Within r2SCAN+rVV10, the reaction H* + H* → H2(g) (recombinative desorption) at neighbouring atoms of two dimers in one row (Si-H and Si-H) on hydrogen-passivated silicon (001) 2×1 surface at +3.0% strain parallel to the surface (2.51 nm² surface cell) (remark: this method missed its lab check on barriers) is found to have a forward reaction barrier, E_a,fwd of 2.35 eV, a reverse barrier height with respect to the products in their adsorbed state of 0.13 eV and an energetic span of the reaction path, desorption included (largest rise from any state to a later one) of 2.35 eV.
Within r2SCAN+rVV10, the reaction H* + H* → H2(g) (recombinative desorption) at the two atoms of one dimer (Si-H and Ge-H) on otherwise clean Si(001)-2×1 (2.36 nm² cell) (remark: this method missed its lab check on barriers; a higher saddle may lie on the way; other bonds change too; the surface rearranged as it relaxed) is found to have a forward reaction barrier, E_a,fwd of 2.04 eV and a reverse barrier height with respect to the products in their adsorbed state of 0.45 eV.
Within ωB97M-V//r2SCAN+rVV10, the etch step *Hf + *OH + HF(g) → *Hf-F + H2O(g) (HF turning OH into H2O) on aminated m-HfO₂(001) with 3.8 bridging NH₂ and 3.8 bridging OH per nm² (1.06 nm² surface cell) (remark: not checked against measurements; the surface is metastable, as it has a lower form) is found to have an activation energy from the adsorbed state of 0.13 eV and a transition-state energy vs. reactants at infinite separation of -0.25 eV.
Within rev-vdW-DF2//r2SCAN+rVV10, the reaction O-H* + Ru(cymene)(chd) → O-Ru(cymene)(chd·H)* (Ru(cymene)(chd) = (1,3-cyclohexadiene)(p-cymene)ruthenium) on amorphous SiO2 with 4.1 OH per nm² (1.45 nm² cell) (remark: r2SCAN+rVV10 missed its lab check on barriers; a lower path may exist; one patch of a glass that a learned potential made; the saddle may be that of another motion; the slab has a lower form) is found to have an activation barrier from the adsorbed state of 0.65 eV and an E_TS − E(separated reactants) of -0.48 eV.
Within HSE06-D3(BJ)//r2SCAN+rVV10, the reaction N-H* + MoO2Br2 → N-MoO2Br* + HBr on (3 NH₂ + 1 NH₃) per 4 top Al atoms on AlN(0001) (1.00 nm² supercell) (remark: r2SCAN+rVV10 missed its lab check on barriers; includes a surface proton's move; the polar slab has an unscreened field) is found to have an activation barrier from the adsorbed state of 0.72 eV.
Within r2SCAN+rVV10, the reaction O-H* + SiH3Cl → O-SiH3* + HCl on OH-terminated amorphous Al₂O₃ (7.2 OH nm⁻²) (1.11 nm² supercell) (remark: this method missed its lab check on barriers; a higher saddle may lie on the way; includes a surface proton's move; one patch of a glass that a learned potential made; other bonds change too; the saddle may be that of another motion; the slab has a lower form) is found to have an activation barrier from the adsorbed state of 0.63 eV.
The etch step (*N)2(*NH)SiF + HF(g) + H2O(g) → (*N)(*NH)SiF2 + *NH + H2O(g) (HF breaking the Si-N back bond (to *N), with H2O as the proton's relay) on β-Si₃N₄(0001) with an OH coverage of 6.0 nm⁻² and a NH coverage of 6.0 nm⁻² (1.50 nm² surface cell) was studied in ωB97M-V//r2SCAN+rVV10 with a CCSD(T) cluster correction (remark: r2SCAN+rVV10 missed its lab check on barriers; the surface is metastable, as it has a lower form), where its activation energy from the adsorbed state equals 1.43 eV, its transition-state energy vs. reactants at infinite separation equals 0.42 eV and its energy barrier of the back reaction from the adsorbed products equals 0.93 eV.
Within r2SCAN+rVV10, the etch step *AlBr + *Br → AlBr2(g) (the Al is an adatom, and takes Br from the terrace) on RuAl(110) with 1.0 bromine atoms per square nanometre on the terrace (1.00 nm² surface cell) (remark: not checked against measurements; a higher saddle may lie on the way; its electronic state is in doubt; r2SCAN+rVV10's magnetism here may be an artefact) is found to have a ΔE‡ of 0.49 eV and an energy barrier of the back reaction from the adsorbed products of 0.07 eV.
Within r2SCAN+rVV10, the etch step *RuCl + *Cl → RuCl2(g) (the Ru is an adatom, and takes Cl from the terrace) on (0001) surface of ruthenium carrying 4.0 Cl per nm² on the terrace (1.01 nm² surface cell) (remark: not checked against measurements; a higher saddle may lie on the way) is found to have a ΔE‡ of 0.51 eV.
Within rev-vdW-DF2//r2SCAN+rVV10, the reaction N-H* + AsH3 → N-AsH2* + H2 on amorphous Si2N2O with 1.7 NH2, 3.4 OH and 3.4 NH per nm² (1.18 nm² cell) (remark: r2SCAN+rVV10 missed its lab check on barriers; its edge-sharing tetrahedra may be unusually reactive; one patch of a glass that a learned potential made; the slab has a lower form) is found to have an activation barrier from the adsorbed state of 2.03 eV and an E_TS − E(separated reactants) of 1.77 eV.
Within optB88-vdW//r2SCAN+rVV10, the reaction [CH3O]* + Ru(tmm)(CO)3 → [CH3O]Ru(tmm)(CO)2* + CO (Ru(tmm)(CO)3 = tricarbonyl(trimethylenemethane)ruthenium) at a full inhibitor layer of trimethoxy(propyl)silane (bound by Si(nPr)(OMe)3 → SiC5H13O2* + CH3O*; 1.7 per nm²) on clean TiN (100) facet (1.78 nm² supercell) (remark: not checked against measurements; from a constrained structure, not a true saddle; its electronic state is in doubt; the constraint may raise the top) is found to have an activation barrier from the adsorbed state of 2.38 eV.
The etch step CH3Cl(g) → CH3 (on 1 O) + Cl (on 1 Ti) (CH3Cl breaking its C-Cl bond) on tetragonal SrTiO₃(001) exposing a bare TiO₂ surface plane (1.21 nm² surface cell) was studied in RPBE//r2SCAN+rVV10 (remark: not checked against measurements), where its activation energy from the adsorbed state equals 1.50 eV, its transition-state energy vs. reactants at infinite separation equals 1.49 eV and its E_a,rev equals 2.11 eV.
Within r2SCAN+rVV10, the reaction C2H3O2* + H2O → AcOH + OH* at a full inhibitor layer of acetic acid (bound by AcOH → C2H3O2* + ½ H2; 6.7 per nm²) on bare Cu(111) (1.48 nm² cell) (remark: this method missed its lab check on layers' densities and losses; includes a rearrangement of the surface; other bonds change too) is found to have an activation barrier from the adsorbed state of 0.44 eV.
Within r2SCAN+rVV10, the reaction H* + H* → H2(g) (recombinative desorption; both atoms leave one Ge atom) with both atoms from the first of two neighbouring top atoms that aren't dimerised (GeH-H and GeH-H) on hydrogen-passivated germanium (001) 2×1 surface at −1.5% strain parallel to the surface (2.48 nm² surface cell) (remark: this method missed its lab check on barriers) is found to have a forward reaction barrier, E_a,fwd of 1.66 eV and a reverse barrier height with respect to the products in their adsorbed state of 0.62 eV.
Within ωB97M-V//r2SCAN+rVV10, the reaction C4H10O3P* + H2 → BuPO3H2 + H* at a full inhibitor layer of butylphosphonic acid (bound by BuPO3H2 + OH* → PC4H10O3* + H2O; 4.5 per nm²) on hydroxylated monoclinic ZrO2(-111), with 4.5 bridging OH per nm² (1.33 nm² cell) (remark: r2SCAN+rVV10 missed its lab check on layers' densities and losses; an unconfirmed saddle; the reference surface relaxed to a lower form; the saddle may be that of another motion) is found to have an activation barrier from the adsorbed state of 3.02 eV and an E_TS − E(separated reactants) of 2.94 eV.
The reaction H(g) + H* → H2(g) (abstraction by a radical) at a surface C atom at a step's edge on 4H-SiC(0001) with bilayer steps and an adsorbed H layer (2.62 nm² surface cell) was studied in rev-vdW-DF2//r2SCAN+rVV10 (remark: r2SCAN+rVV10 missed its lab check on barriers), where its activation energy from the adsorbed state equals 0.11 eV, its saddle-point energy relative to the separated reactants equals 0.01 eV, its reverse barrier height with respect to the products in their adsorbed state equals 0.40 eV and its energetic span of the reaction path, desorption included (largest rise from any state to a later one) equals 0.11 eV.